First-principles data

[HSE06+D3] cadmium zinc telluride Cd₃ZnTe₄ in #121: volume = 31.9 Å³ per atom